First-principles data

compound & space group & case & theory & remark & overall ΔE per removed atom [eV] \\
\hline
solid HfF$_{4}$ & C2/c & etch reaction HfF4(s) + H(Me2amd)(g) → HfF3(Me2amd)(g) + HF(g) (Me2amd = N,N'-dimethylacetamidinate) & RPBE//r2SCAN+rVV10 & only r2SCAN+rVV10 has a lab check's verdict & 0.94 \\